At the PBE0-D3(BJ)//ωB97X-D3(BJ) level, the gas-phase EI fragmentation HfH2 + e⁻ → [HfH]⁺ + H + 2e⁻ (remark: not checked against measurements) shows a thermochemical threshold energy at 0 K of 9.66 eV.